Simulation summary

1. Ta2Pt3S2Se8 in C2/m: rev-vdW-DF2 density of states N(E) averaged over approximately E_F ± 0.4 eV 0.330 states/eV per atom
2. Hf₂ZrS₄Te₂ in P3m1, neutral zirconium vacancy (V_{Zr}), 36-atom supercell: rVV10 density of states N(E) averaged over approximately E_F ± 0.4 eV 0.245 states/eV per atom
3. Pb₄O₂SBr₂ in C2/m, (010) surface plane, 8.1 Å slab: hybrid DFT (HSE06) CBM depth below vacuum 2.69 eV
4. Co₂HfSi₂ in I4/mmm, antimony-for-cobalt substitution (Sb_{Co}), 1-in-10 replacement: mBEEF (remark: doubtful: it includes the strain energy of another functional's geometry) energy of substitution 4.62 eV
5. delafossite CuAlO2 in R-3m, Fe substituting for Cu, 14.3% Fe: DFT (r2SCAN) (remark: doubtful: the run may have ended in a false, metastable or unconverged electronic or spin state) average distance from the dopant site to its 2 nearest neighbors 1.871 angstrom
6. AuZn₂Ga, (110) slab, ~7 Å thick, outermost Au replaced by Hf: DFT (r2SCAN) density of states N(E) averaged over approximately E_F ± 0.2 eV 0.487 states/eV per atom
7. V₂W₄CN₅ in P3m1, sulfur-for-nitrogen substitution (S_{N}) (site 5 of 5), doped with 20% sulfur: MS-B86bl density of states N(E) averaged over approximately E_F ± 0.4 eV 0.353 states/eV per atom
8. PbCd₂Se₃ in C2/c, (010) surface plane, 12.3 Å slab: HSE12 E_vac − E_VBM 5.26 eV